Simulation summary

Crystal & Space group & Case & observed & Method & Computed electronic band gap [eV] \\
\hline
wurtzite MgSe & - & - & MgSe (zincblende, F-43m): band gap 4.0 eV & HSE06 hybrid DFT & 3.7 \\
triclinic Nb2AlLi7O10 & P-1 & - & - & HSE06 hybrid DFT & 5.4 \\
monoclinic InBe2HgCuTe5 & P2_1 & - & - & HSE06 hybrid DFT & 1.6 \\
hexagonal ZnLiSi & P-6m2 & - & - & r2SCAN meta-GGA & 0.0 \\
anti-Ruddlesden–Popper Ba4As2O & I4/mmm & - & - & HSEsol & 1.1 \\
CrTi4O11 & P21/m & - & - & DD-r2SCANH & 2.5 \\
tetragonal Ti3Sr4GeO12 & P4/mnc & - & - & G0W0 with spin-orbit coupling & 3.8 \\
orthorhombic SrTlBr2Cl & Cmcm & - & - & r2SCAN+rVV10 & 4.1 \\
monoclinic Zr11Lu12PO41N & Cm & - & - & r2SCAN meta-GGA & 3.6 \\
hexagonal AlAs & P6_3mc & - & AlAs (F-43m): band gap 2.16 eV (approximate) & r2SCAN+rVV10 & 2.0 \\
orthorhombic Hg3Te2Se & Imm2 & - & - & HSE06 hybrid DFT & 0.0 \\
orthorhombic CdNaRbTe2 & Cmc2_1 & - & - & HSE06 hybrid DFT & 2.1 \\
orthorhombic N8O16P8BrF47 & Amm2 & - & - & HSE06+D3 & 2.8 \\
hexagonal CuKSe & P6_3/mmc & - & - & r2SCAN+rVV10 & 0.6 \\
Ca5In2Sb6 & Pbam & start: r²SCAN & band gap 0.64 eV (orthorhombic) & GW (G0W0@r2SCAN) & 0.8 \\
monoclinic Bi6Na5Te12 & P2/m & - & - & r2SCAN+rVV10 & 0.4 \\
BaO & P63/mmc & - & BaO (rocksalt, Fm-3m): band gap 4.0 eV & HSE06 hybrid DFT & 3.7 \\
tetragonal Al2SbAs & I-42d & - & - & HSE06 with spin-orbit coupling & 1.7 \\
Ir3Si4 & I4122 & - & - & DFT (PBEsol) & 0.0 \\
trigonal Ag14Ba14Sb13N & P3 & - & - & HSEsol & 0.6 \\
tetragonal Cd9Te7Se2 & P-4m2 & - & - & HSE06 hybrid DFT & 1.3 \\
monoclinic Ag2CsI3 & P2_1 & - & - & HSE06 hybrid DFT & 3.2 \\
BiMg2VO6 & Cmcm & - & - & DD-r2SCANH with spin-orbit coupling & 5.5 \\
CeGaO3 & Pnma & - & - & HSE06 hybrid DFT & 3.4 \\